Simulation summary

Calculations on C1 P1 V3 (Cmcm) (-1% (001) biaxial strain) with DFT-PBEsol yield an average DOS within approximately ±0.2 eV of the Fermi level of 0.730 states/eV per atom, an E_strained − E_unstrained of 2.627 meV per atom and a mean in-plane stress (negative in compression) of -3.735 GPa. Calculations on Bi2 Hf6 Zn1 (P-62m) with DFT-HSE06 yield an average DOS within approximately ±0.2 eV of the Fermi level of 0.344 states/eV per atom.